Calculated properties

r²SCAN+rVV10 gives C8H12BrN3O3S (space group P21) an n-type DOS effective mass of 8.6 m₀, an effective density of states at the conduction band edge at 300 K of 6.3e+20 cm⁻³, an energy of the next conduction band above the lowest one of 0.00 eV, a hole eff. mass of 5.9 m₀, a hole DOS effective mass of 8.0 m₀ and a N_V (300 K) of 5.7e+20 cm⁻³.

HSE06 gives TiTcPtAl (space group F-43m) a calculated band gap of 0.72 eV.

r2SCAN gives Fe3CuSb12 (space group R-3) a bulk modulus B of 80 GPa.

r2SCAN gives CaNi2Pd (space group R-3m) a calculated band gap of 0.00 eV.